Simulation summary

Within GGA-PBE, Pr2NiB10 in Pbam is found to have a formation energy of -0.5 eV/atom.